Calculated properties

Formula  System  Theory  Remark  Work function [eV]  Change in work function from the unmodified surface [eV]
Ir(111)-(2×2)-O (0.25 ML O in fcc hollows) with 3.9 F per nm² adsorbed  1.02 nm² cell  r2SCAN+rVV10  this method missed its lab check on level shifts  7.16  1.39